Task: estimate the r2SCAN+SOC result for Cd2ScPd2 (C2/m, No. 12).
Answer: near-Fermi-level density of states (DOS, window half-width ≈ 0.2 eV) 0.446 states/eV per atom

Task: estimate the r2SCAN meta-GGA result for Ni3SnN (Pm-3m, No. 221) (-1.5% biaxial strain in the (111) plane).
Answer: near-Fermi-level density of states (DOS, window half-width ≈ 0.2 eV) 0.613 states/eV per atom, total energy per atom referenced to zero strain 2.550 meV atom⁻¹ and mean biaxial stress (tension positive) -2.355 GPa

Task: estimate the r2SCAN+SOC result for PrIrPt (Imma, No. 74).
Answer: near-Fermi-level density of states (DOS, window half-width ≈ 0.2 eV) 0.789 states/eV per atom, maximum spin magnetic moment on a single atom 1.971 μB and maximum on-site orbital magnetic moment (absolute value) 0.419 μB

Task: estimate the DFT-LDA result for FePtCu2 (P4mm) (on the lattice of FeNiCu2).
Answer: near-Fermi-level density of states (DOS, window half-width ≈ 0.2 eV) 0.666 states/eV per atom, average Fermi velocity 4.335 10⁵ m/s, spin polarization near the Fermi level -25.42 % and maximum spin magnetic moment on a single atom 2.279 μB

Task: estimate the LDA (VWN) result for HfAgPtPd (Pmmm, No. 47).
Answer: near-Fermi-level density of states (DOS, window half-width ≈ 0.2 eV) 0.822 states/eV per atom and average Fermi velocity 3.285 10⁵ m/s

Task: estimate the DFT-LDA result for C54 titanium disilicide (Fddd, No. 70) (+1.6% biaxial strain in the (100) plane).
Answer: near-Fermi-level density of states (DOS, window half-width ≈ 0.2 eV) 0.391 states/eV per atom

Task: estimate the DFT (PBEsol) result for Hg2Mn3S2Te3 (R3m, No. 160) (on the lattice of Hg2Zn3S2Te3).
Answer: near-Fermi-level density of states (DOS, window half-width ≈ 0.2 eV) 0.371 states/eV per atom, spin polarization near the Fermi level -46.86 % and maximum spin magnetic moment on a single atom 4.304 μB

Task: estimate the WC result for BaSrMg4 (F-43m, No. 216).
Answer: near-Fermi-level density of states (DOS, window half-width ≈ 0.2 eV) 0.911 states/eV per atom

Q: What does WC give for SrAgBi (I41md) (at 2 GPa)?
A: The near-Fermi-level density of states (DOS, window half-width ≈ 0.2 eV) is 0.337 states/eV per atom.

Q: What does r2SCAN meta-GGA give for Ba2LiAuAs2 (P-6m2)?
A: The near-Fermi-level density of states (DOS, window half-width ≈ 0.2 eV) is 0.025 states/eV per atom.

Q: What does HSE06 hybrid DFT give for HfNbAsP (P-6m2, No. 187)?
A: The near-Fermi-level density of states (DOS, window half-width ≈ 0.2 eV) is 0.365 states/eV per atom.

Task: estimate the r2SCAN meta-GGA result for MnAgGa (P6_3/mmc, No. 194).
Answer: near-Fermi-level density of states (DOS, window half-width ≈ 0.2 eV) 0.473 states/eV per atom, spin polarization near the Fermi level -46.45 % and maximum spin magnetic moment on a single atom 4.088 μB

Q: What does vdW-DF give for MnCuGa (P63/mmc)?
A: The near-Fermi-level density of states (DOS, window half-width ≈ 0.2 eV) is 0.568 states/eV per atom, the spin polarization near the Fermi level is -34.13 % and the maximum spin magnetic moment on a single atom is 2.994 μB.

Q: What does r2SCAN meta-GGA give for AgTaWMo (Pm, No. 6)?
A: The near-Fermi-level density of states (DOS, window half-width ≈ 0.2 eV) is 0.763 states/eV per atom, the average Fermi velocity is 3.563 10⁵ m/s, the Drude plasma energy ħω_p averaged over directions is 4.621 eV and the mean ρ0 × λ over crystal directions is 10.38 10⁻¹⁶ Ω m².

Task: estimate the r2SCAN+rVV10+SOC result for TiWS2Te2 (P3m1, No. 156).
Answer: near-Fermi-level density of states (DOS, window half-width ≈ 0.2 eV) 0.287 states/eV per atom

Task: estimate the HSE06 hybrid DFT result for HfMgAl2 (P4/mmm, No. 123).
Answer: near-Fermi-level density of states (DOS, window half-width ≈ 0.2 eV) 0.235 states/eV per atom, average Fermi velocity 8.788 10⁵ m/s, modulus of rigidity (Hill average) 73.27 GPa, isotropic Young's modulus in the Voigt–Reuss–Hill (VRH) scheme 174.4 GPa, elastic constant C11 180.5 GPa and elastic constant C12 39.17 GPa

Q: What does r2SCAN+SOC give for MgAgInSn (P3m1, No. 156) (on the lattice of MgPdInSn)?
A: The near-Fermi-level density of states (DOS, window half-width ≈ 0.2 eV) is 0.263 states/eV per atom and the average Fermi velocity is 9.309 10⁵ m/s.

Q: What does r2SCAN+rVV10 give for NbNiGe (I4/mmm, No. 139)?
A: The near-Fermi-level density of states (DOS, window half-width ≈ 0.2 eV) is 0.680 states/eV per atom.

Task: estimate the HSE06 hybrid DFT result for Heusler FeCo2Ga (+0.75% uniaxial strain along [111]).
Answer: near-Fermi-level density of states (DOS, window half-width ≈ 0.2 eV) 0.637 states/eV per atom, spin polarization near the Fermi level -62.85 %, maximum spin magnetic moment on a single atom 3.260 μB, total energy per atom referenced to zero strain 0.578 meV atom⁻¹ and σ (uniaxial, tension positive) 2.025 GPa

Q: What does HSE06 hybrid DFT give for LaCdSi (P63/mmc)?
A: The near-Fermi-level density of states (DOS, window half-width ≈ 0.2 eV) is 0.588 states/eV per atom, the modulus of rigidity (Hill average) is 47.53 GPa, the isotropic Young's modulus in the Voigt–Reuss–Hill (VRH) scheme is 116.5 GPa, the elastic constant C11 is 155.0 GPa, the elastic constant C12 is 50.00 GPa and the elastic constant C13 is 41.79 GPa.

Q: What does HSE06 hybrid DFT give for CaNiPb (P4/nmm)?
A: The near-Fermi-level density of states (DOS, window half-width ≈ 0.2 eV) is 0.561 states/eV per atom.

Task: estimate the DFT (PBEsol) result for Pd3Sn (Pmmn) (on the lattice of Ag3Sn).
Answer: near-Fermi-level density of states (DOS, window half-width ≈ 0.2 eV) 0.451 states/eV per atom

Task: estimate the r2SCAN meta-GGA result for La2Ge2Se (R-3m, No. 166) (at 8 GPa).
Answer: near-Fermi-level density of states (DOS, window half-width ≈ 0.2 eV) 0.316 states/eV per atom

Task: estimate the HSE12 result for Ag2Cu3Al2 (C2/m, No. 12).
Answer: near-Fermi-level density of states (DOS, window half-width ≈ 0.2 eV) 0.212 states/eV per atom

Task: estimate the HSE12s result for Zr2Ti3VO2 (Imm2, No. 44) (-3.6% uniaxial strain along [010], other dimensions held).
Answer: near-Fermi-level density of states (DOS, window half-width ≈ 0.2 eV) 0.429 states/eV per atom

Measurements on unstrained MnNi3 (Pm-3m) find an ordered moment of 3.18 μB (for Mn, ordered alloy, average Mn moment).
Task: estimate the DFT-LDA result for L12 MnNi3 (Pm-3m, No. 221) (-2% uniaxial strain along [001]).
Answer: near-Fermi-level density of states (DOS, window half-width ≈ 0.2 eV) 1.324 states/eV per atom, average Fermi velocity 2.124 10⁵ m/s, spin polarization near the Fermi level 17.52 % and maximum spin magnetic moment on a single atom 3.035 μB

Task: estimate the PBEsol+SOC result for Y2ZnPt3 (R-3m, No. 166) (on the lattice of Y2ZnNi3).
Answer: near-Fermi-level density of states (DOS, window half-width ≈ 0.2 eV) 0.481 states/eV per atom

Task: estimate the DFT (PBEsol) result for GeSiC (Cm, No. 8).
Answer: near-Fermi-level density of states (DOS, window half-width ≈ 0.2 eV) 0.173 states/eV per atom

Q: What does DFT-LDA give for TaGeSi (C2/m, No. 12)?
A: The near-Fermi-level density of states (DOS, window half-width ≈ 0.2 eV) is 0.279 states/eV per atom.

Task: estimate the HSE06 hybrid DFT result for Al5N2P2Sb (R3m, No. 160) (remark: doubtful).
Answer: near-Fermi-level density of states (DOS, window half-width ≈ 0.2 eV) 0.154 states/eV per atom

Task: estimate the DFT (PBEsol) result for CuMgBi (C2/m, No. 12).
Answer: near-Fermi-level density of states (DOS, window half-width ≈ 0.2 eV) 0.334 states/eV per atom

Q: What does HSE06 hybrid DFT give for LaMgNi2Ga2 (P-3m1, No. 164) (at 9 GPa)?
A: The near-Fermi-level density of states (DOS, window half-width ≈ 0.2 eV) is 0.436 states/eV per atom.